{"compound": "a-SiO2 slab with 4.1 surface OH per nm²", "system": "HfCl4 adsorbed on a full inhibitor layer of bis(dimethylamino)dimethylsilane (bound by SiMe2(NMe2)2 + H* → SiC4H12N* + C2H7N; 2.1 per nm²), 1.45 nm² cell, gas at 10 Pa", "method": "transition-state theory on rev-vdW-DF2//r²SCAN+rVV10", "remark": "not checked against measurements; one patch of a glass that a learned potential made; the slab has a lower form; with estimated vibrations", "log₁₀ of the equilibrium fractional surface coverage of the undissociated molecule at 250 °C, reactions excluded": -6.7}
{"compound": "bare Cu(111) slab", "system": "butylsilane adsorbed, 0.88 nm² cell, gas at 10 Pa", "method": "transition-state theory on optB88-vdW//r²SCAN+rVV10", "remark": "not checked against measurements", "log₁₀ of the equilibrium fractional surface coverage of the undissociated molecule at 250 °C, reactions excluded": -9.0}
{"compound": "bare Mo(110) slab", "system": "Mo(CO)6 adsorbed on a full inhibitor layer of butylamine (bound by BuNH2 → C4H10N* + ½ H2; 5.9 per nm²), 1.54 nm² cell, gas at 10 Pa", "method": "transition-state theory on rev-vdW-DF2//r²SCAN+rVV10", "remark": "not checked against measurements; with estimated vibrations", "log₁₀ of the equilibrium fractional surface coverage of the undissociated molecule at 250 °C, reactions excluded": -10.4}
{"compound": "a-HfO2 slab with 6.7 surface OH per nm²", "system": "MoO2Cl2 adsorbed on a full inhibitor layer of acetic acid (bound by AcOH + OH* → C2H3O2* + H2O; 6.7 per nm²), 1.19 nm² cell, gas at 10 Pa", "method": "transition-state theory on optB88-vdW//r²SCAN+rVV10", "remark": "not checked against measurements; one patch of a glass that a learned potential made; with estimated vibrations", "log₁₀ of the equilibrium fractional surface coverage of the undissociated molecule at 400 °C, reactions excluded": -6.1}
{"compound": "(110)-oriented W with a (2×1) superstructure of O in threefold hollows (one O per two surface W atoms)", "system": "HfCl4 adsorbed, 1.13 nm² cell, gas at 10 Pa", "method": "transition-state theory on r²SCAN+rVV10", "remark": "not checked against measurements", "log₁₀ of the equilibrium fractional surface coverage of the undissociated molecule at 250 °C, reactions excluded": 0.0}
{"compound": "amorphous Al2O3 with 7.2 OH per nm²", "system": "CF3C2H4SH adsorbed, 1.11 nm² cell, gas at 10 Pa", "method": "transition-state theory on ωB97M-V//r²SCAN+rVV10", "remark": "not checked against measurements; one patch of a glass that a learned potential made; the slab has a lower form", "log₁₀ of the equilibrium fractional surface coverage of the undissociated molecule at 250 °C, reactions excluded": -5.1}
{"compound": "a-Si3N4 with an areal density of 4.3 per nm² for NH2 and 4.3 per nm² for NH", "system": "tetrakis(ethylmethylamido)hafnium adsorbed on a full inhibitor layer of butanal (bound by butanal → C4H8O*; 0.9 per nm²), 1.16 nm² cell, gas at 10 Pa", "method": "transition-state theory on rev-vdW-DF2//r²SCAN+rVV10", "remark": "not checked against measurements; crowded by its periodic images; one patch of a glass that a learned potential made; the slab has a lower form; with estimated vibrations", "log₁₀ of the equilibrium fractional surface coverage of the undissociated molecule at 250 °C, reactions excluded": -6.1}
{"compound": "bare TiN(100)", "system": "MoO2Cl2 adsorbed on a full inhibitor layer of benzenethiol (bound by PhSH → C6H5S* + ½ H2; 2.8 per nm²), 1.78 nm² cell, gas at 10 Pa", "method": "transition-state theory on optB88-vdW//r²SCAN+rVV10", "remark": "not checked against measurements; with estimated vibrations", "log₁₀ of the equilibrium fractional surface coverage of the undissociated molecule at 400 °C, reactions excluded": -5.3}
{"compound": "bare Ru(0001) slab", "system": "Hf(NO3)4 adsorbed on a full inhibitor layer of (dimethylamino)trimethylsilane (bound by SiMe3(NMe2) → SiC5H14N* + ½ H2; 1.9 per nm²), less one molecule per cell,, 1.57 nm² cell, gas at 10 Pa", "method": "transition-state theory on optB88-vdW//r²SCAN+rVV10", "remark": "not checked against measurements; with estimated vibrations", "log₁₀ of the equilibrium fractional surface coverage of the undissociated molecule at 250 °C, reactions excluded": 0.0}
{"compound": "bare tetragonal W2N(001), of the β-Mo2N type", "system": "(dimethylamino)trimethylsilane adsorbed, 1.46 nm² cell, gas at 10 Pa", "method": "transition-state theory on rev-vdW-DF2//r²SCAN+rVV10", "remark": "not checked against measurements; its electronic state is in doubt; the slab has a lower form", "log₁₀ of the equilibrium fractional surface coverage of the undissociated molecule at 250 °C, reactions excluded": -2.5}
{"compound": "hydroxylated m-ZrO2(-111) with 4.5 bridging OH/nm²", "system": "H2O adsorbed on a full inhibitor layer of butylphosphonic acid (bound by BuPO3H2 + OH* → PC4H10O3* + H2O; 4.5 per nm²), 1.33 nm² cell, gas at 10 Pa", "method": "transition-state theory on ωB97M-V//r²SCAN+rVV10", "remark": "r2SCAN+rVV10 missed its lab check on layers' densities and losses; the reference surface relaxed to a lower form", "log₁₀ of the equilibrium fractional surface coverage of the undissociated molecule at 250 °C, reactions excluded": -7.4}
{"compound": "amorphous MoO3 with 4.1 × 10¹⁴ OH/cm² (model of Mo native oxide)", "system": "tetraisopropoxohafnium adsorbed, 1.46 nm² cell, gas at 10 Pa", "method": "transition-state theory on HSE06-D3(BJ)//r²SCAN+rVV10", "remark": "not checked against measurements; includes a rearrangement of the surface; one patch of a glass that a learned potential made", "log₁₀ of the equilibrium fractional surface coverage of the undissociated molecule at 250 °C, reactions excluded": -1.0}